- initially bare Cu(110), then modified (added Cl: 16.7 per nm²), recoil ejection of Cl from the surface, kick along the outward normal to the Cl atom, which has 2 Cl-Cu bonds to the surface and lies 2.61 Å below the highest atom, 0.72 nm² cell at 0 K, one trajectory after a recoil of 5.866 eV: r2SCAN molecular dynamics PE gain (t = 9.37 fs) 0.45 eV, PE gain (t = 19.5 fs) 0.56 eV, PE gain (t = 29.69 fs) 0.59 eV, PE gain (t = 40.27 fs) 1.33 eV, PE gain (t = 49.9 fs) 2.08 eV, PE gain (t = 62.9 fs) 2.84 eV
- pristine (-111) facet of m-ZrO2, one impact of a neutral 25 eV Ar atom, incident along the normal, on a line that passes 0.79 Å from O 1.2 Å below the top and 1.61 Å from Zr 1.2 Å below the top, slab at 0 K, depths below the host's highest atom, negative above it: r2SCAN molecular dynamics (remark: one trajectory, not a mean) PE gain (t = 267.1 fs) 8.28 eV
- rearranged form of amorphous Si3N4 with F and NH, one impact of a neutral 35 eV Ar atom, incident along the normal, aimed at a point 0.1 Å from the highest Si atom, on a line that passes 0.69 Å from F 0.6 Å above the top and 0.10 Å from Si 0.8 Å below the top, slab at 0 K, depths below the host's highest atom, negative above it: r2SCAN molecular dynamics (remark: the total energy wasn't well conserved; one trajectory, not a mean; a learned potential made the glass) PE gain (t = 186.4 fs) 17.12 eV, PE gain (t = 510.2 fs) 8.08 eV
- clean Mo(110) surface after addition of 3.6 H/nm², recoil ejection of MoH from the surface, kick along the outward normal to the group MoH as a whole with ligands that it shared with its neighbours, which has 10 Mo-Mo and 2 H-Mo bonds to the surface and whose Mo lies 1.07 Å below the highest atom, 0.84 nm² cell at 0 K, one trajectory after a recoil of 8.011 eV: r2SCAN molecular dynamics PE gain (t = 13.99 fs) 0.95 eV, PE gain (t = 27.19 fs) 2.12 eV, PE gain (t = 42.59 fs) 3.29 eV, PE gain (t = 62.39 fs) 4.58 eV, PE gain (t = 82.19 fs) 5.58 eV, PE gain (t = 108.59 fs) 6.51 eV
- amorphous HfO2 with 6.7 OH per nm², then modified (OH replaced by Cl: 1.7 per nm²), recoil ejection of Cl from the surface, kick along the outward normal to the Cl atom, which has 2 Cl-Hf bonds to the surface and lies 2.32 Å below the highest atom, 1.19 nm² cell at 0 K, one trajectory after a recoil of 6.859 eV: r2SCAN molecular dynamics (remark: a learned potential made the glass) PE gain (t = 71.74 fs) 3.84 eV
- H/Si(110) (initially one H atop each surface Si) with 1.6 × 10¹⁴ cm⁻² of added HF, recoil ejection of F from the surface, kick along the outward normal to the F atom, which has 1 F-Si bond to the surface and is outermost, 1.25 nm² cell at 0 K, one trajectory after a recoil of 5.33 eV: r2SCAN molecular dynamics (remark: may be off, as the trajectory didn't conserve energy well) PE gain (t = 7.59 fs) 1.07 eV, PE gain (t = 16.38 fs) 2.29 eV, PE gain (t = 31.38 fs) 2.69 eV, PE gain (t = 62.88 fs) 3.57 eV, PE gain (t = 109.38 fs) 3.99 eV, PE gain (t = 158.88 fs) 3.95 eV
- reconstructed a-Al2O3 surface with OH, further modified with 0.9 HCl per nm², recoil ejection of AlCl from the surface, kick along the outward normal to the group fragment of 1 Al and 1 Cl as a whole, which has 4 Al-O bonds to the surface and whose Al lies 2.50 Å below the highest atom, 1.11 nm² cell at 0 K, one trajectory after a recoil of 20.39 eV: r2SCAN molecular dynamics (remark: a learned potential made the glass) PE gain (t = 6.83 fs) 1.39 eV, PE gain (t = 13.87 fs) 4.29 eV, PE gain (t = 21.32 fs) 7.15 eV, PE gain (t = 30.93 fs) 10.07 eV, PE gain (t = 41.42 fs) 11.83 eV, PE gain (t = 53.42 fs) 13.16 eV
- AlN(0001) with NH2 on three in four of the top Al atoms and NH3 on the rest, recoil ejection of H from the surface, kick along the outward normal to the H atom, which has 1 H-N bond to the surface and is outermost, 1.00 nm² cell at 0 K, one trajectory after a recoil of 5.737 eV: r2SCAN molecular dynamics PE gain (t = 1.71 fs) 1.60 eV, PE gain (t = 3.93 fs) 3.67 eV, PE gain (t = 7.95 fs) 4.68 eV, PE gain (t = 14.23 fs) 4.94 eV, PE gain (t = 21.11 fs) 5.08 eV, PE gain (t = 28.25 fs) 5.08 eV